Computed values

Crystal; Symmetry; Method; Result
BaAcMnO₄; I4mm; r²SCAN+U; "Ba 5d PDOS at EF (states/eV/Ba atom) 0.013; Mn 3d PDOS at EF (states/eV/Mn atom) 0.37; Ac 6d PDOS at EF (states/eV/Ac atom) 0.014; Ac 5f PDOS at EF (states/eV/Ac atom) 0.005; O 2p PDOS at EF (states/eV/O atom) 0.11"
Ni3Rh2; R-3m; DFT-r2SCAN; E_f 0.04 eV/atom
Li₂Mn₂Br₇; C2/m; r²SCAN+U+rVV10; energy offset ΔE to the next same-spin valence band 0.06 eV
Fe₄CoGa; P4/mmm; DFT-r2SCAN; total magnetic moment per atom 2.04 μ_B/atom